r2SCAN+U shifted to the HSE06 gap gives CoAuO2 (No. 194) a refractive index at long wavelengths of 3.27, an electronic permittivity of 10.7, a refractive index at 589 nm of 4.23, a birefringence at long wavelengths of 0.462, a birefringence at 589 nm of 1.129 and an onset of direct absorption at 1 per μm of 2.32 eV.
r2SCAN shifted to the HSE06 gap predicts that CsSmP4O12 (No. 14) has a refractive index at long wavelengths of 1.63, an electronic permittivity of 2.64, a refractive index at 589 nm of 1.64, a birefringence at long wavelengths of 0.008, a birefringence at 589 nm of 0.009 and a Abbe number of 78.
r2SCAN shifted to the HSE06 gap gives LiAcO2 (Cmcm) a refractive index at long wavelengths of 1.98, an electronic permittivity of 3.90, a refractive index at 589 nm of 2.01, a birefringence at long wavelengths of 0.059, a birefringence at 589 nm of 0.061 and a Abbe number of 43.
r2SCAN+rVV10 shifted to the HSE06 gap predicts that Cs3VS4 (No. 62) has a refractive index at long wavelengths of 2.10, an electronic permittivity of 4.41, a refractive index at 589 nm of 2.27, a birefringence at long wavelengths of 0.020, a birefringence at 589 nm of 0.026 and a Abbe number of 6.7.
r2SCAN+U+rVV10 shifted to the HSE06 gap gives KVBr4 (No. 2) a refractive index at long wavelengths of 1.96, an electronic permittivity of 3.82, a refractive index at 589 nm of 2.08, a birefringence at long wavelengths of 0.191, a birefringence at 589 nm of 0.303 and an onset of direct absorption at 1 per μm of 2.47 eV.
r2SCAN+U shifted to the HSE06 gap predicts that Na2Fe(PO4)F (Pbcn) has a refractive index at long wavelengths of 1.59, an electronic permittivity of 2.54, a refractive index at 589 nm of 1.61, a birefringence at long wavelengths of 0.008, a birefringence at 589 nm of 0.009 and a Abbe number of 56.
r2SCAN shifted to the HSE06 gap predicts that PbHf3O8 (P2) has a refractive index at long wavelengths of 2.10, an electronic permittivity of 4.42, a refractive index at 589 nm of 2.16, a birefringence at long wavelengths of 0.072, a birefringence at 589 nm of 0.077 and a Abbe number of 28.
r2SCAN+U shifted to the HSE06 gap predicts that LiTl2CrF6 (No. 225) has a refractive index at long wavelengths of 1.79, an electronic permittivity of 3.20, a refractive index at 589 nm of 1.82, a Abbe number of 39, an onset of direct absorption at 1 per μm of 4.80 eV and a theoretical onset above band gap of 0.32 eV.
r2SCAN shifted to the HSE06 gap predicts that ordered Zr0.5Ti0.5O2 (No. 88) has a refractive index at long wavelengths of 2.23, an electronic permittivity of 4.97, a refractive index at 589 nm of 2.29, a birefringence at long wavelengths of 0.150, a birefringence at 589 nm of 0.166 and a Abbe number of 31. As measured, Zr0.5Ti0.5O2 (Pbcn) has a refractive index of 2.2 (film, at 500 nm).
r2SCAN+rVV10 shifted to the HSE06 gap gives Tl2SnCl2F4 (No. 12) a refractive index at long wavelengths of 1.84, an electronic permittivity of 3.39, a refractive index at 589 nm of 1.88, a birefringence at long wavelengths of 0.052, a birefringence at 589 nm of 0.056 and a Abbe number of 30.
r2SCAN shifted to the HSE06 gap + SOC predicts that BiAlO3 (Pmc21) has a refractive index at long wavelengths of 2.27, an electronic permittivity of 5.16, a refractive index at 589 nm of 2.36, a birefringence at long wavelengths of 0.167, a birefringence at 589 nm of 0.194 and a Abbe number of 19.
r2SCAN+rVV10 shifted to the HSE06 gap gives Li3Tl3CdCl8 (R-3m) a refractive index at long wavelengths of 1.95, an electronic permittivity of 3.79, a refractive index at 589 nm of 2.01, a birefringence at long wavelengths of 0.071, a birefringence at 589 nm of 0.077 and a Abbe number of 22.
r2SCAN+rVV10 shifted to the HSE06 gap predicts that Tl3DyBi2S6 (No. 12) has a refractive index at long wavelengths of 3.16, an electronic permittivity of 9.97, a refractive index at 589 nm of 3.79, a birefringence at long wavelengths of 0.043, a birefringence at 589 nm of 0.041 and an onset of direct absorption at 1 per μm of 2.13 eV.
r2SCAN shifted to the HSE06 gap gives K2MoO3(SeO3) (No. 14) a refractive index at long wavelengths of 1.85, an electronic permittivity of 3.41, a refractive index at 589 nm of 1.89, a birefringence at long wavelengths of 0.144, a birefringence at 589 nm of 0.159 and a Abbe number of 28.
r2SCAN+rVV10 shifted to the HSE06 gap gives SrSAt (No. 12) a refractive index at long wavelengths of 2.10, an electronic permittivity of 4.42, a refractive index at 589 nm of 2.20, a birefringence at long wavelengths of 0.296, a birefringence at 589 nm of 0.395 and a Abbe number of 14.
r2SCAN+rVV10 shifted to the HSE06 gap predicts that YInS3 (P21/m) has a refractive index at long wavelengths of 2.28, an electronic permittivity of 5.22, a refractive index at 589 nm of 2.41, a birefringence at long wavelengths of 0.036, a birefringence at 589 nm of 0.054 and a Abbe number of 13.